Calculated properties

Crystal  Symmetry  System  Method  Remark  Result  lab value
VW2Si6  I4/mmm  (110) surface, 4.5 Å film  vdW-DF3-opt1  -  N(E) within ~0.2 eV of EF 0.866 states/eV per atom  -
LiMn3Pt4Sn4  P-43m  -  SevenNet-l3i5 (machine-learned potential)  -  vt (polycrystal) 1.447 km s⁻¹; ΘD (elastic) 179.4 K  -
La8GeSe4S3  R-3m  bromine atom occupying a selenium lattice site (site 2 of 2), doped with 25% bromine  LDA  -  N(E) within ~0.4 eV of EF 0.406 states/eV per atom  -
Na2InRhO4  P2/m  calcium atom occupying a sodium lattice site (site 1 of 2), site fraction 1/8  HSE06  doubtful: it includes the strain energy of another functional's geometry  energy of substitution -1.3 eV  -
Al3N2As  P3m1  neutral lithium interstitial defect, 36-atom cell, μi = μi(pure element)  mBEEF  doubtful: it includes the strain energy of another functional's geometry  formation energy E_f 0.2 eV  -
B8PAs6Sb  Cm  neutral boron vacancy (site 4 of 8), 32-atom cell, μi = μi(pure element)  PET-OMat-S (machine-learned potential)  -  formation energy E_f 0.8 eV  -
PdAgO3  Cmmm  neutral silver-on-palladium antisite, 30-atom simulation cell  PBEsol  doubtful: the average over energy may be far from the value at the Fermi level itself, and can even change the other way  N(E) within ~0.4 eV of EF 0.432 states/eV per atom  -
Hf6NbC4N3  Cm  neutral hafnium vacancy (site 4 of 6), 42-atom cell, μi = μi(pure element)  PBEsol  -  formation energy E_f 8.9 eV  -
Sn2PtSe6  C2/m  bismuth atom occupying a selenium lattice site (next to 1 Pt and 2 Sn), site fraction 1/18  r2SCAN+rVV10  -  energy of substitution 1.5 eV  -
La5Sn2Ge  Pbam  (010) surface, 19.0 Å film  vdW-DF2  doubtful: it includes the strain energy of another functional's geometry  E_surf 1.0 J m-2  -
NaLuO2(10-10) slab  R-3m  9.5 Å thin film  HSE06  -  electron affinity (EA) 2.1 eV  -
HfZrSSe3  Cm  atomically thin sheet, 3-layer slab  r2SCAN+rVV10  doubtful  electron affinity (EA) 5.3 eV  -
Mn2CoAl  F-43m  lithium atom occupying a manganese lattice site (next to 4 Co and 4 Mn), site fraction 1/16  HSE06  -  calculated E_gap (HOMO-LUMO) 0.000 eV; cell spin magnetic moment 64 μB; largest on-site spin moment 3.782 μB  -
Ti2VC2  C2/m  -  SG4  -  N(E) within ~0.4 eV of EF 0.567 states/eV per atom  -
BaCaO2  Pnma  rubidium atom occupying a barium lattice site, site fraction 1/8  BLYP  doubtful: the moment doesn't fit the electron count, so bands are partly filled on this k-mesh  cell spin magnetic moment 0.778 μB; largest on-site spin moment 0.180 μB  -
CaCo2In9  P6/mmm  Fe substituting for Co, 1 in 6  vdW-DF3-opt2  -  N(E) within ~0.4 eV of EF 0.408 states/eV per atom  -
Cs2InCrI6  Fm-3m  -  r2SCAN  not the ground state  largest on-site spin moment 3.255 μB  -
iron(III) niobate  C2/m  fluorine atom occupying an oxygen lattice site (site 2 of 4), site fraction 1/24  r2SCAN+rVV10  not the ground state; doubtful: it includes the strain energy of another functional's geometry  energy of substitution -0.8 eV  -
NbMoCo6  Pmm2  iron atom occupying a molybdenum lattice site, site fraction 1/4  PBEsol  -  N(E) within ~0.4 eV of EF 1.216 states/eV per atom; degree of spin polarisation around EF -4.19 %; cell spin magnetic moment 12.64 μB; largest on-site spin moment 1.831 μB  -
ZrNbO4  C2/m  -  MACE-MPA-0 (machine-learned potential)  -  average volume per atom 14 Å³ per atom  -
Ta4Nb2TiC7  Cm  -  r2SCAN-L  -  N(E) within ~0.4 eV of EF 0.352 states/eV per atom  -
HgZn4STe4(11-20) slab  R3m  8.5 Å thin film  PET-OMat-S (machine-learned potential)  -  E_surf 0.1 J m-2  -
Y3PdZn2  P4/mmm  neutral Zn vacancy, 24-atom cell, from the pure elements  HSE06  doubtful: it includes the strain energy of another functional's geometry  formation energy E_f 1.5 eV  -
In3GaTe3Se  Pm  -  LDA  -  calculated band-gap energy 0.1 eV  -
MnRhAsO  P4/nmm  neutral rhodium vacancy, 32-atom cell, μi = μi(pure element)  HSE06  doubtful: it includes the strain energy of another functional's geometry  formation energy E_f 2.5 eV  -
BaMg2Au  R3m  Cd substituting for Au, 1 in 8  LDA  -  N(E) within ~0.4 eV of EF 0.750 states/eV per atom  -
Ag2Cu7  R-3  -  r2SCAN+SOC  -  N(E) within ~0.4 eV of EF 0.285 states/eV per atom  -
Mn2FeB2  P4/mbm  sulfur atom occupying a boron lattice site, doped with 25% sulfur  PBEsol  -  N(E) within ~0.4 eV of EF 0.869 states/eV per atom; degree of spin polarisation around EF 6.31 %; cell spin magnetic moment 8.391 μB; largest on-site spin moment 1.612 μB  -
Sr2Pt4Ga3As  C222  neutral gallium vacancy (5-fold site), 30-atom cell, μi = μi(pure element)  r2SCAN+SOC  doubtful: it includes the strain energy of another functional's geometry  formation energy E_f 2.1 eV  -
Ca2RuZn3  R-3m  neutral calcium-on-ruthenium antisite, 24-atom simulation cell  HISS  -  N(E) within ~0.4 eV of EF 0.413 states/eV per atom  -
Mn2Pt3Ni5  P4/mmm  -  SevenNet-0 (machine-learned potential)  -  bulk modulus B0 219 GPa  -
magnesium selenide  P4_2/mnm  phosphorus atom occupying a selenium lattice site, site fraction 1/16  HISS  doubtful  calculated width of the largest electronic gap close to EF 2.034 eV  undoped MgSe (zincblende, F-43m): band gap 4.0 eV